DFT results

Q: What does HSE06 give for Ba4Zr3O8Se2 (#139)?
A: The calculated band gap is 2.5 eV.